DFT results

trigonal ordered SnS0.5Se1.5 (P3m1, no. 156), -2.25% equibiaxial strain in (0001); mBJ; electron effective mass 0.36 m_e